Formula, Space group, Case, Method, Remark, Computed Eg [eV]
La4YSn3, I4/mcm, "(101) surface, 11.1 Å film", HSE06, -, 0.00
Ba₂TaAs₃, -, "slab cut parallel to the (100) plane, about 13 Å thick (on the ordered crystal's own axes), with P for the outermost As", HSEsol, -, 0.00
LuSeO₃F(010) surface, "P2₁/m, monoclinic", 10.3 Å film, r²SCAN+D4, -, 4.26
CdZn₂SSe₂, "Cm, monoclinic", -, HSE06, -, 2.20
HfSnPtS₆, "P312, trigonal", "two-dimensional structure, 4 layers", HSE06, doubtful: the cell may not be fully relaxed, 2.27
ordered Sn₀.₅Ge₀.₅O₂(100) surface, "Pmmm, orthorhombic", 7.6 Å film, HISS, -, 3.07
YAsO, Imm2, "(100) surface, 7.8 Å film", HSE06, -, 0.00
MoInO₄(010) surface, "Cmmm, orthorhombic", 10.2 Å film, r²SCAN+rVV10, -, 0.00